LDA predicts that orthorhombic SO2Cl2 (sulfuryl chloride) in Fdd2, #43 (at 2 gigapascals) has a computed band gap of 4.1 eV.
HSE06 gives trigonal ordered Si0.5Ge0.5C in P3m1, #156 (at 4 gigapascals) a computed band gap of 2.6 eV.